1. originally bare m-ZrO2(-111) slab with 0.8 S atoms/nm² substituted on O sites, 1.33 nm² cell: r2SCAN+rVV10 (remark: from a provisional projection) mean S-Zr ICOHP (added S bonded to 3 Zr) -3.38 eV, mean S-Zr bond order ICOBI (added S bonded to 3 Zr) 0.63